Computed values

DFT-LDA predicts that CoNiCuSn (P21/m) (uniaxially strained by +1.5% along [001]) has a density of states within about 0.2 eV of the Fermi energy of 1.029 states/eV per atom, a spin polarization near the Fermi level of -44.95 % and a maximum local spin moment of 1.013 Bohr magnetons.
SCAN gives NbReS2Se2 (P-6m2) (uniaxially strained by +2% along [1-100], zero transverse strain) a density of states within about 0.2 eV of the Fermi energy of 0.648 states/eV per atom.